DFT results

* Li2SrNb2O7 in Cmcm, +1.5% biaxial strain in the (001) plane, other dimensions held: PET-OMat-S (machine-learned potential) elastic strain energy 4.643 meV per atom, average in-plane stress (tensile positive) 3.833 GPa
* TaW2 in Fmmm, -1% uniaxial strain along [100]: EAM (force field) elastic strain energy 1.484 meV per atom, longitudinal stress in uniaxial tension (+) or compression (−) -2.888 GPa
* Ge2Bi2Te5 in Cm, No. 8, +0.8% biaxial strain in the (001) plane: PBE elastic strain energy 0.885 meV per atom, average in-plane stress (tensile positive) 0.599 GPa
* Co-Ag-Al compound CoAg2Al5 in P-3m1, No. 164, +0.8% uniaxial strain along [0001]: EAM (force field) (remark: doubtful: it relaxed to a cell whose proportions differ from the given one's by over 8%) elastic strain energy 0.252 meV per atom, longitudinal stress in uniaxial tension (+) or compression (−) 0.640 GPa
* gallium selenide GaSe, sheet, -0.8% biaxial strain in its plane: PBEsol elastic strain energy 1.395 meV per atom, mean normal membrane stress (tension positive) -0.785 N/m
* ordered Mg0.5Zn0.5O in R-3m, No. 166, +3% uniaxial strain along [0001]: PBE elastic strain energy 7.049 meV per atom, longitudinal stress in uniaxial tension (+) or compression (−) 7.940 GPa
* ordered SnCdSe1.5Te0.5 in Pmmm, No. 47, +2.25% biaxial strain in the (001) plane, other dimensions held: PET-OMAD-S (machine-learned potential) elastic strain energy 9.866 meV per atom, average in-plane stress (tensile positive) 2.627 GPa
* ordered Sn0.4Si0.6 in C2/m, No. 12, +3.6% shear strain between [001] and [010]: PET-MAD-S 1.6 (machine-learned potential) elastic strain energy 4.352 meV per atom, shear component of the stress tensor 1.563 GPa
* 2H-SnS2 in P-3m1, -3% uniaxial strain along [11-20]: PBE+rVV10L elastic strain energy 7.955 meV per atom, longitudinal stress in uniaxial tension (+) or compression (−) -3.684 GPa
* WMo3Se4Te4 in Pm, +1.5% biaxial strain in the (001) plane: rev-vdW-DF2 elastic strain energy 5.372 meV per atom, average in-plane stress (tensile positive) 2.524 GPa
* SnSi2Ge3 in P3m1, No. 156, +1% biaxial strain in the (0001) plane, other dimensions held: GFN1-xTB (tight binding) elastic strain energy 2.302 meV per atom, average in-plane stress (tensile positive) 1.504 GPa
* Mo4S5Se3 in Pm, +1.6% biaxial strain in the (001) plane, other dimensions held: PET-MAD-S 1.6+D3(BJ) (machine-learned potential) elastic strain energy 7.098 meV per atom, average in-plane stress (tensile positive) 3.578 GPa
* ordered In0.5Ga0.25Al0.25Sb in P-4m2, No. 115, +2% uniaxial strain along [001]: PBE+D3(BJ) elastic strain energy 1.747 meV per atom, longitudinal stress in uniaxial tension (+) or compression (−) 0.901 GPa
* sodium silver fluoride Na3Ag2F5 in Immm, No. 71, -2% uniaxial strain along [001]: PBE elastic strain energy 0.936 meV per atom, longitudinal stress in uniaxial tension (+) or compression (−) -0.927 GPa
* MoSSe, sheet, +4.8% biaxial strain in its plane: revPBE elastic strain energy 56.59 meV per atom, mean normal membrane stress (tension positive) 5.735 N/m
* ordered CdS0.2Se0.4Te0.4 in R3m, No. 160, -4.5% biaxial strain in the (0001) plane, other dimensions held: Stillinger-Weber (force field) elastic strain energy 45.47 meV per atom, average in-plane stress (tensile positive) -6.194 GPa
* manganese oxide MnO2 in P42nm, No. 102, -2% biaxial strain in the (001) plane: SevenNet-l3i5 (machine-learned potential) elastic strain energy 6.923 meV per atom, average in-plane stress (tensile positive) -6.074 GPa
* Ag-Cu-In-Sn compound Ag4CuInSn2 in Pm, No. 6, -2% biaxial strain in the (010) plane: PBEsol (remark: doubtful) elastic strain energy 4.673 meV per atom
* ordered GaP0.25As0.75 in Pc, No. 7, +1% biaxial strain in the (010) plane: PW91 elastic strain energy 2.014 meV per atom, average in-plane stress (tensile positive) 1.424 GPa
* manganese copper telluride MnCuTe2 in P-3m1, No. 164, +4.5% shear strain between [11-20] and [0001]: PET-OMat-S (machine-learned potential) elastic strain energy 1.690 meV per atom, shear component of the stress tensor 0.558 GPa
* TiMoSeS in P3m1, No. 156, +1.5% uniaxial strain along [11-20]: PET-OMAD-S (machine-learned potential) elastic strain energy 1.802 meV per atom, longitudinal stress in uniaxial tension (+) or compression (−) 2.566 GPa
* LiAgTaNbO6 in R3, No. 146, -1% uniaxial strain along [1-100]: PBEsol elastic strain energy 0.661 meV per atom, longitudinal stress in uniaxial tension (+) or compression (−) -1.614 GPa
* hafnium vanadium nitride Hf3V2N5 in R-3m, No. 166, +3% biaxial strain in the (0001) plane: SevenNet-0 (machine-learned potential) elastic strain energy 17.55 meV per atom, average in-plane stress (tensile positive) 9.291 GPa
* ordered W0.25Mo0.75S2 in Pmm2, No. 25, +0.8% biaxial strain in the (001) plane: PET-OMat-S+D3(BJ) (machine-learned potential) elastic strain energy 0.966 meV per atom, average in-plane stress (tensile positive) 1.069 GPa